formula & symmetry & functional & remark & ΔH_mix relative to ScVO₄ (I41/a) and LuVO₄ (I41/a) [meV/atom] \\
\hline
tetragonal LuO₈ScV₂ & I4̄ & sX-LDA & doubtful: it includes the strain energy of another functional's geometry & 8.000 \\